Calculated properties

SmZrPt6 [Fm-3m] by r2SCAN => density 17.30 g/cm³, energy above competing phases 18 meV/atom, states at Fermi level 0.41 per eV per atom
ZrAu [P4/mmm] by r2SCAN => magnetic moment 0.00 μB per atom
Dy4Se7 [Pban] by r2SCAN (remark: 4f moments left out; the magnetic order is undecided) => magnetic moment 0.04 μB per atom
SrMg7Cd24Te32 [Fmm2] by HSEsol => magnetic moment 0.00 μB per atom